Simulation summary

At the transition-state theory on RPBE//r2SCAN+rVV10 level, the reaction O-Zr(MeCp)2(OMe)* + NH3 → O-Zr(MeCp)2(NH2)* + MeOH (co-reactant's ligand exchange; following O-H* + Zr(MeCp)2Me(OMe) → O-Zr(MeCp)2(OMe)* + CH4; the grafted Zr is bonded to one O of the surface) on α-cristobalite SiO<sub>2</sub>(101) with a single-silanol density of 4.9 nm⁻² (calculated in a cell of 1.63 square nanometers) (remark: r2SCAN+rVV10 missed its lab check on barriers) shows a log10(r/s⁻¹) per free site from the gas at 1 Torr and 100 °C of -6.3, a log10(r/s⁻¹) per free site from the gas at 1 Torr and 200 °C of -4.5, a log10(r/s⁻¹) per free site from the gas at 1 Torr and 300 °C of -3.3, a log10(r/s⁻¹) per free site from the gas at 1 Torr and 400 °C of -2.5 and a log10 of the rate constant (s⁻¹) for reaction from the adsorbed state at 100 °C of 2.1.